First-principles data

At the DFT (LDA) level, SiSb2 [No. 205] shows an electronic DOS in a window of about ±0.4 eV centered on the Fermi energy of 0.396 states/eV per atom.